Computed values

HSE06+D3 gives rhombohedral Sb2Se2S [R-3m] a crystallographic density Dx of 5.87 g/cm^3 and a formation energy with respect to competing phases of 29 meV per atom.

r2SCAN predicts that cubic Zr3Sn [Pm-3m] has a crystallographic density Dx of 7.30 g/cm^3, a formation energy with respect to competing phases of 30 meV per atom, an E_coh per atom of 5.46 eV per atom and a D(EF) of 0.98 per eV per atom.

Measurements on Co3Sn2S2 (R-3m) find a density of 7.25 g/cm³ (rhombohedral, 298 K, calculated from X-ray cell). r2SCAN gives shandite Co3Sn2S2 a crystallographic density Dx of 7.36 g/cm^3, a formation energy with respect to competing phases of 20 meV per atom, an E_coh per atom of 4.09 eV per atom and a D(EF) of 0.25 per eV per atom.

r2SCAN predicts that Zr6Co16Ge7 [Fm-3m] has a crystallographic density Dx of 8.56 g/cm^3, a formation energy with respect to competing phases of 39 meV per atom, an E_coh per atom of 5.12 eV per atom and a D(EF) of 0.40 per eV per atom.

r²SCAN+rVV10 predicts that GdTe3 [Cmcm] has a crystallographic density Dx of 7.40 g/cm^3, a formation energy with respect to competing phases of -19 meV per atom, an E_coh per atom of 4.04 eV per atom and a D(EF) of 0.20 per eV per atom.

r2SCAN predicts that orthorhombic Ti3CSe [Cmcm] has a crystallographic density Dx of 5.64 g/cm^3, a formation energy with respect to competing phases of -20 meV per atom, an E_coh per atom of 5.86 eV per atom and a D(EF) of 0.43 per eV per atom.

r2SCAN gives luzonite Ga3AlAs4 [P-43m] a crystallographic density Dx of 4.88 g/cm^3, a formation energy with respect to competing phases of 3 meV per atom and an E_coh per atom of 3.44 eV per atom.

r2SCAN predicts that Ba3NiO4 [R-3c] has a crystallographic density Dx of 6.02 g/cm^3, a formation energy with respect to competing phases of 38 meV per atom and an E_coh per atom of 5.12 eV per atom.